DFT results

Ge migration by the vacancy mechanism in Ba3Al2Ge4 (C2/m) (path: the easiest) was studied in r2SCAN on a learned potential's paths, where its barrier height for migration equals 1.24 eV.

The Tb_{Hf} defect in scheelite HfGeO4 was studied in r2SCAN with HSE06 band edges, where its number of unpaired non-4f electrons (q = +1) equals 0.00, its number of unpaired non-4f electrons (q = 0) equals 1 and its number of unpaired non-4f electrons (q = -1) equals 0.00.